Computed values

Crystal	Functional	Net Bader charge on the adsorbate in the transition state [e]	Zero-point correction to the forward barrier [eV]
dissociation of Si2H6* into SiH3SiH2* and H* on the Si-terminated HfSi(210) surface (lattice parameters b < c < a)	rev-vdW-DF2	-1.18	-0.11